[r2SCAN+rVV10] Cs2TlBr3 [C2/m, no. 12]: CBM effective mass = 0.67 m_0
[r²SCAN] MTT-type zeolite SiO2 [Pmmn, no. 59]: CBM effective mass = 0.63 m_0; vs expt.: SiO2 (amorphous): electron mass 0.5 m_e (film, tunnelling effective mass, thermally grown thin oxide, Fowler-Nordheim tunnelling)